Within MACE-MPA-0 (machine-learned potential), the (010) surface of Co1 In2 Na3 O6 [C2/m, no. 12] (9.4 Å thin film) is found to have an E_surf of 1.23 J/m2.
The (110) surface of MnCuInAl [P4mm] (8.4 Å film) was studied in SevenNet-0 (machine-learned potential), where its E_surf equals 0.91 J/m2.
The (010) surface of Al1 Ga2 N3 [Immm, no. 71] (6.2 Å thin film) was studied in DFT-PBEsol, where its E_surf equals 1.19 J/m2.
The (11-20) surface of Al4P3Sb [R3m] (8.0 Å film) was studied in DFT-r2SCAN (remark: doubtful: it includes the strain energy of another functional's geometry), where its E_surf equals 0.78 J/m2.
Within DFT-PBE, the (11-20) surface of Be1 S1 Te1 Zn1 [R3m, no. 160] (3.9 Å thin film) is found to have an E_surf of -0.03 J/m2.
The (100) surface of zirconium germanate [I-4m2, no. 119] (7.7 Å thin film) was studied in DFT-PBEsol (remark: doubtful: it includes the strain energy of another functional's geometry), where its E_surf equals 0.88 J/m2.
Within DFT-r2SCAN, the (110) surface of MgAgAs-type LuNiSb (8.7 Å thin film) (remark: doubtful: it includes the strain energy of another functional's geometry) is found to have an E_surf of 1.46 J/m2.
The (11-20) surface of C3 Ge2 Si4 Sn1 [R3m, no. 160] (5.3 Å thin film) was studied in DFT-PBEsol (remark: doubtful: it includes the strain energy of another functional's geometry), where its E_surf equals 0.91 J/m2.
Within optB86b-vdW, the (101) surface of WGe2 [I4/mmm] (9.3 Å film) is found to have an E_surf of 1.72 J/m2.
Within SevenNet-l3i5 (machine-learned potential), the (0001) surface of MnFe2 [P-3m1] (7.3 Å film) is found to have an E_surf of 1.96 J/m2.
The (101) surface of cooperite (platinum(II) sulfide) (12.1 Å thin film) was studied in DFT-PBEsol, where its E_surf equals 0.91 J/m2.
Within MACE-MPA-0 (machine-learned potential), the (100) surface of W2MoSi6 [C2/m] (3.9 Å film) is found to have an E_surf of 2.08 J/m2.
Within DFT-PBE, the (010) surface of S1 Se1 Te1 Zn3 [Cm, no. 8] (4.1 Å thin film) is found to have an E_surf of 0.20 J/m2.
Within DFT-PBE, the (001) surface of Bi2 Ni1 [C2/m, no. 12] (10.9 Å thin film) is found to have an E_surf of 0.24 J/m2.
Within DFT-PBE, the (110) surface of ordered Sc0.25Ga0.25Al0.5N [P4mm, no. 99] (6.4 Å thin film) is found to have an E_surf of 0.92 J/m2.
Within DFT-PBEsol, the (110) surface of antifluorite K2PtCl6 [Fm-3m] (13.7 Å film) is found to have an E_surf of 0.11 J/m2.
Within PW91, the (010) surface of Ge1 Si1 W1 [Cmcm, no. 63] (12.1 Å thin film) (remark: doubtful: it includes the strain energy of another functional's geometry) is found to have an E_surf of 1.75 J/m2.
Within DFT-PBEsol, the (11-20) surface of wurtzite cadmium selenide [P63mc, no. 186] (8.6 Å thin film) is found to have an E_surf of 0.30 J/m2.
Within SevenNet-0 (machine-learned potential), the (001) surface of cristobalite-type germanium dioxide [P41212, no. 92] (10.8 Å thin film) is found to have an E_surf of 1.35 J/m2.
Within SevenNet-0 (machine-learned potential), the (110) surface of β-antimony tetroxide (7.9 Å thin film) is found to have an E_surf of 0.85 J/m2.
The (111) surface of TiGa3 [Pm-3m] (11.4 Å film) was studied in DFT-r2SCAN, where its E_surf equals 0.43 J/m2.
Within DFT-r2SCAN, the (111) surface of palladium diselenide [Pa-3, no. 205] (3.7 Å thin film) (remark: doubtful: it includes the strain energy of another functional's geometry) is found to have an E_surf of 0.53 J/m2.
The (001) surface of silver diphosphide [P21/c, no. 14] (10.9 Å thin film) was studied in PBE+D3 (remark: doubtful: it includes the strain energy of another functional's geometry), where its E_surf equals 1.22 J/m2.
Within MACE-MPA-0 (machine-learned potential), the (100) surface of Zr4PtZn [C2/m] (5.4 Å film) (remark: doubtful: the cell's symmetry or starting geometry may have kept it from a lower structure) is found to have an E_surf of 1.90 J/m2.